Simulation summary

According to r²SCAN ΔSCF, Li(i) in zinc monoxide (charge +1, atom: Li with 3 O at 1.92 Å and 6 Zn at 2.40 to 2.48 Å, part of the defect) (remark: such values missed their lab check, which had only other elements) has a core-level Li 1s binding-energy shift (relative to Li on Zn's site at charge -1) of 2.65 eV, an initial-state part of the Li 1s shift (relative to Li on Zn's site at charge -1) of 3.06 eV and a final-state (screening) part of the Li 1s shift (relative to Li on Zn's site at charge -1) of -0.41 eV.

According to PBEsol ΔSCF on r²SCAN geometries, the (Ge(Si) + Li(i)) complex in elemental silicon (charge +1, atom: Li with 1 Ge at 2.44 Å and 9 Si at 2.45 to 2.76 Å, part of the defect) (remark: such values missed their lab check, which had only other elements; one k-point can split like atoms by about 0.3 eV) has a core-level Li 1s binding-energy shift (relative to interstitial Li at charge +1) of 0.04 eV.

At the PBEsol ΔSCF on r²SCAN geometries level, the (Li(Zn) + Sn(In)) complex in indium gallium zinc oxide [P2/m] (Ga and Zn ordered in rows, charge 0, on the In site with 6 O at 2.17 to 2.23 Å, atom: Li with 5 O at 1.96 to 2.42 Å, part of the defect) (remark: such values missed their lab check, which had only other elements) shows a core-level Li 1s binding-energy shift (relative to Li on Zn's site at charge -1) of 0.33 eV.

At the r²SCAN ΔSCF level, the (B(Si) + Li(i)) complex in alpha-quartz silicon(IV) oxide (charge 0, atom: Li with 4 O at 1.87 to 2.05 Å and 1 B at 2.42 Å, part of the defect) (remark: such values missed their lab check, which had only other elements) shows a core-level Li 1s binding-energy shift (relative to interstitial Li at charge +1) of -1.52 eV, an initial-state part of the Li 1s shift (relative to interstitial Li at charge +1) of -1.49 eV and a final-state (screening) part of the Li 1s shift (relative to interstitial Li at charge +1) of -0.03 eV.